Calculated properties

Ge3Si13 in Cm by GFN1-xTB (tight binding) → hole mass (harmonic mean over directions) 0.255 m_e